| Crystal | Theory | Remark | Log10 of the forward rate constant in s⁻¹ (200 °C) | Log10 of the forward rate constant in s⁻¹ (300 °C) | Log10 of the forward rate constant in s⁻¹ (400 °C) | Log10 of the backward rate constant in s⁻¹ (300 °C, per site at unit coverages) | Log10 of the reaction probability per collision from the gas (300 °C) |
|---|---|---|---|---|---|---|---|
| surface reaction CH₃NH₂(a) → CH₂NH₂(a) + H(a) on the Si termination of TiSi(210) (unit cell axes b < c < a) | harmonic transition-state theory on rev-vdW-DF2 | this method missed its lab check on barriers | 0.9 | 2.9 | 4.3 | 8.1 | -2.2 |